{"formula": "K2NaAlP2", "sg": "Ibam", "xc": "hybrid DFT (HSE06)", "computed E_g [eV]": 2.35}
{"formula": "CuGaSe2 with 27% CuGaS2, doped with 10^18 cm⁻³ P, grown at 575 °C with anion share 0.9 and copper share 0.9", "xc": "VASP (PBEsol)", "supersaturation of the dopant [eV]": 0.465}
{"formula": "NiIn2", "sg": "Cmcm", "case": "(010) surface", "xc": "RPBE", "H adsorption energy (RPBE) [eV]": -0.04, "adsorption energy of CO calculated with the RPBE functional [eV]": -1.32, "energy of adsorption of H minus that of CO using the Hammer–Hansen–Nørskov revised PBE (RPBE) functional [eV]": 1.28}
{"formula": "BaIr₂Sn₂(001) surface", "sg": "I4/mmm", "xc": "DFT-PBE", "work function [eV]": 1.94}
{"formula": "W2SiB", "sg": "Cmcm", "xc": "DFT (r2SCAN)", "formation energy [eV atom⁻¹]": -0.31}
{"formula": "Na₃TaCl₂F₆(001) surface", "sg": "P2₁", "case": "different surface termination", "xc": "r²SCAN+rVV10", "E_surf [J m⁻²]": 0.14}
{"formula": "ordered Ge₀.₇₅Si₀.₂₅O₂", "sg": "C2/m", "case": "start: r²SCAN", "xc": "G0W0@r²SCAN", "minimum direct band gap E_g (G0W0 on r2SCAN) [eV]": 5.31, "difference between the direct and fundamental band gaps (G0W0 from r2SCAN) [eV]": 0.00}
{"formula": "RbLaV₂O₇", "sg": "P6₃/mmc", "xc": "hybrid DFT (HSE06)", "computed minimum direct energy gap [eV]": 4.70}
{"formula": "GaN doped to 10^15 cm⁻³ with magnesium, grown at 800 °C in 10^0 bar of hydrogen with the anion chemical potential a fraction 1 of the way from the anion-poor to the anion-rich limit, and subsequently annealed at 800 °C", "xc": "VASP (PBEsol with hybrid band edges)", "remark": "hydrogen from H2 or its compound with the anion, whichever gives it the lower chemical potential", "acceptor energy level [eV]": 0.529}
{"formula": "perovskite CaHfO₃", "case": "interstitial H atom (Hᵢ)", "xc": "DFT (r2SCAN)", "binding energy for single-H insertion [eV]": -2.95, "excess volume of the cell with one added H atom over the pristine cell [Å³]": 3.0, "change in total cell magnetisation on addition of one hydrogen atom [μB]": 1}
{"formula": "InAsO₄·H₂O", "sg": "P1̄", "xc": "DD-r²SCANH with spin-orbit coupling", "computed E_g [eV]": 6.18}
{"formula": "orthorhombic RuB₂(110) surface", "xc": "r²SCAN+rVV10", "work function [eV]": 5.39}
{"formula": "Cs₂PdI₄", "sg": "P4/mmm", "xc": "r²SCAN+rVV10", "atomic volume [A^3/atom]": 49.0}
{"formula": "ScPt₃B", "sg": "P4mm", "xc": "DFT (r2SCAN)", "energy above the convex hull of competing phases [meV per atom]": 22, "density of states at the Fermi level [per eV per atom]": 0.22}
{"formula": "Sc₂Ni₂In", "sg": "P4/mbm", "xc": "DFT (r2SCAN)", "formation energy [eV atom⁻¹]": -0.53}
{"formula": "ordered Sr₀.₅Ca₀.₅O", "sg": "R3̄m", "xc": "DD-RSH-CAM with spin-orbit coupling", "computed DD-RSH-CAM E_g(min. direct) − E_g(fundamental) [eV]": 0.25}